Crystal & Space group & Theory & Remark & Result & lab value \\
\hline
Zn₄CdAu₂Pd & R3̄m & PET-OMat-S (machine-learned potential) & - & elastic stiffness c11 144.7 GPa; elastic stiffness c12 87.37 GPa; elastic stiffness c13 66.58 GPa; elastic stiffness c33 137.4 GPa; elastic stiffness c44 11.98 GPa & - \\
K2ReF4Cl2 & P4/mmm & SevenNet-l3i5 (machine-learned potential) & - & elastic stiffness c11 81.60 GPa; elastic stiffness c12 27.01 GPa; elastic stiffness c13 8.74 GPa; elastic stiffness c33 35.43 GPa; elastic stiffness c44 -0.02 GPa & - \\
ZnPb₆S₇ & R3̄m & MACE-MPA-0 (machine-learned potential) & - & elastic stiffness c11 14.09 GPa; elastic stiffness c12 97.73 GPa; elastic stiffness c13 42.95 GPa; elastic stiffness c33 80.43 GPa; elastic stiffness c44 11.83 GPa & - \\
PdTiGe & P4/nmm & PET-OMAD-S (machine-learned potential) & - & elastic stiffness c11 148.7 GPa; elastic stiffness c12 141.4 GPa; elastic stiffness c13 96.43 GPa; elastic stiffness c33 281.3 GPa; elastic stiffness c44 -33.70 GPa & - \\
titanium dioxide & P4₂/nmc & AM05 & doubtful: the cell is unstable against strain in DFT & elastic stiffness c11 284.8 GPa; elastic stiffness c12 337.7 GPa; elastic stiffness c13 65.72 GPa; elastic stiffness c33 188.5 GPa; elastic stiffness c44 -177.2 GPa & - \\
NiPt₄Ge₅ & P3m1 & SevenNet-l3i5 (machine-learned potential) & - & elastic stiffness c11 107.7 GPa; elastic stiffness c12 100.3 GPa; elastic stiffness c13 105.4 GPa; elastic stiffness c33 227.8 GPa; elastic stiffness c44 -21.77 GPa & - \\
Pd₂CoFe & Fm3̄m & MACE-MPA-0 (machine-learned potential) & - & elastic stiffness c11 117.5 GPa; elastic stiffness c12 185.4 GPa; elastic stiffness c44 104.2 GPa & - \\
scandium oxysulfide & I4/mmm & SevenNet-0 (machine-learned potential) & - & elastic stiffness c11 230.4 GPa; elastic stiffness c12 66.12 GPa; elastic stiffness c13 53.88 GPa; elastic stiffness c33 227.4 GPa; elastic stiffness c44 -2.26 GPa & - \\
VRuSi & F-43m & PET-OMat-S (machine-learned potential) & - & elastic stiffness c11 154.2 GPa; elastic stiffness c12 159.1 GPa; elastic stiffness c44 13.72 GPa & - \\
ZnSnN2 & R-3m & DFT (LDA) & doubtful: the cell is unstable against strain in DFT & elastic stiffness c11 388.5 GPa; elastic stiffness c12 118.2 GPa; elastic stiffness c13 83.87 GPa; elastic stiffness c33 355.4 GPa; elastic stiffness c44 4.37 GPa & - \\
SnHf₃ & Fm3̄m & DFT-PBE & doubtful: the cell is unstable against strain in DFT & elastic stiffness c11 80.47 GPa; elastic stiffness c12 114.5 GPa; elastic stiffness c44 50.23 GPa & - \\
Zn₃LuPAs₂ & P6̄m2 & PET-MAD-S 1.6 (machine-learned potential) & - & elastic stiffness c11 91.66 GPa; elastic stiffness c12 58.91 GPa; elastic stiffness c13 10.14 GPa; elastic stiffness c33 179.3 GPa; elastic stiffness c44 -14.64 GPa & - \\
WTaHfC & P6̄m2 & MACE-MPA-0 (machine-learned potential) & - & elastic stiffness c11 195.6 GPa; elastic stiffness c12 268.0 GPa; elastic stiffness c13 128.8 GPa; elastic stiffness c33 269.9 GPa; elastic stiffness c44 20.64 GPa & - \\
hafnium oxide & I4/m & PET-OMat-S (machine-learned potential) & - & elastic stiffness c11 38.54 GPa; elastic stiffness c12 -24.40 GPa; elastic stiffness c13 -65.58 GPa; elastic stiffness c33 108.5 GPa; elastic stiffness c44 35.12 GPa & - \\
Mg₃PSb & P3m1 & DFT-PBEsol & - & elastic stiffness c11 80.96 GPa; elastic stiffness c12 55.06 GPa; elastic stiffness c13 27.74 GPa; elastic stiffness c33 86.80 GPa; elastic stiffness c44 18.69 GPa & - \\
Ni₂CoMo & F4̄3m & SevenNet-l3i5 (machine-learned potential) & - & elastic stiffness c11 168.8 GPa; elastic stiffness c12 238.0 GPa; elastic stiffness c44 88.90 GPa & - \\
Sn₂Ni₂Cu₃Ag & R3m & MACE-MPA-0 (machine-learned potential) & - & elastic stiffness c11 159.6 GPa; elastic stiffness c12 101.7 GPa; elastic stiffness c13 88.55 GPa; elastic stiffness c33 118.8 GPa; elastic stiffness c44 10.97 GPa & - \\
Sn₂InAg & P3̄m1 & PET-OMat-S (machine-learned potential) & - & elastic stiffness c11 44.85 GPa; elastic stiffness c12 44.99 GPa; elastic stiffness c13 17.42 GPa; elastic stiffness c33 49.68 GPa; elastic stiffness c44 6.85 GPa & - \\
face-centered cubic tungsten & - & PET-MAD-S 1.6 (machine-learned potential) & doubtful: the cell is unstable against strain in DFT & elastic stiffness c11 159.8 GPa; elastic stiffness c12 275.7 GPa; elastic stiffness c44 -5.76 GPa & - \\
barium zirconium sulfide & P6₃/mmc & MACE-MPA-0 (machine-learned potential) & - & elastic stiffness c11 66.63 GPa; elastic stiffness c12 29.12 GPa; elastic stiffness c13 18.70 GPa; elastic stiffness c33 112.3 GPa; elastic stiffness c44 -13.62 GPa & - \\
rock-salt titanium nitride & Fm3̄m & DFT-PBEsol & doubtful & elastic stiffness c11 643.0 GPa; ν_VRH 0.227; polycrystalline longitudinal sound velocity 10.15 km/s & C11 625 GPa (cubic), Poisson's ratio 0.25, longitudinal speed of sound 9.4 km/s (Brillouin scattering) \\
FeCu2 & Fm-3m & EAM (force field) & - & elastic stiffness c11 105.3 GPa; elastic stiffness c12 114.1 GPa; elastic stiffness c44 -14.07 GPa & - \\
Cd₂CaSrO₄ & P4/mmm & MACE-MPA-0 (machine-learned potential) & - & elastic stiffness c11 220.7 GPa; elastic stiffness c12 132.1 GPa; elastic stiffness c13 -4.32 GPa; elastic stiffness c33 119.6 GPa; elastic stiffness c44 -8.81 GPa & - \\
CoAu2CdZn4 & R-3m & MACE-MPA-0 (machine-learned potential) & - & elastic stiffness c11 155.7 GPa; elastic stiffness c12 94.71 GPa; elastic stiffness c13 68.89 GPa; elastic stiffness c33 141.1 GPa; elastic stiffness c44 11.56 GPa & - \\